DFT results

HSE gives a substitutional Sn impurity at the Bi site in MgCu4Bi [F-43m, No. 216] (1 of 4 replaced) (remark: doubtful) a substitution energy E_sub of -0.58 eV.